The reaction O-H* + (O)2Ta(NMe2)3* → (O)3Ta(NMe2)2* + HNMe2 (later ligand exchange; following O-H* + Ta(NMe2)5 → O-Ta(NMe2)4* + HNMe2 and then O-H* + O-Ta(NMe2)4* → (O)2Ta(NMe2)3* + HNMe2; the grafted Ta is bonded to two O of the surface) on amorphous SiO2 with a surface OH density of 4.1 nm⁻² (1.45 nm² cell) was studied in r²SCAN+rVV10 (remark: one patch of a glass that a learned potential made), where its highest occupied level of the slab (after the step, with any gaseous product gone, relative to vacuum) equals -5.72 eV, its lowest unoccupied level of the slab (after the step, with any gaseous product gone, relative to vacuum) equals -1.84 eV and its change in the cell's outward dipole (after the step, with any gaseous product gone, from the surface before the step) equals 0.13 e Å.